Computed values

Crystal, Space group, Method, Remark, Ag2O3–Ag2S3 mixing energy (Fdd2 endmembers as reference) [meV atom⁻¹]
Ag4S3O3, No. 1, TM, doubtful: it includes the strain energy of another functional's geometry, 50.38
Ag4S5O, No. 5, r2SCAN, doubtful: the cell and its end members may not have kept one structure, 26.46